Computed values

amorphous HfO2 with 6.7 OH/nm², reaction O-H* + Hf(MeCp)2Me(OMe) → O-Hf(MeCp)2(OMe)* + CH4 (Hf(MeCp)2Me(OMe) = methoxo(methyl)bis(methylcyclopentadienyl)hafnium) at a full inhibitor layer of ethanol (bound by EtOH + OH* → C2H5O* + H2O; 5.9 per nm²), 1.19 nm² supercell by rev-vdW-DF2//r2SCAN+rVV10 (remark: not checked against measurements; a higher saddle may lie on the way; a surface atom is drawn up, over an unknown barrier; an unconfirmed saddle; one patch of a glass that a learned potential made) → energy of the transition state with respect to the separated reactants 2.57 eV, barrier height measured from the adsorbed state 3.28 eV, TS energy on the inhibited surface relative to that on the uninhibited surface, each at its best site 2.97 eV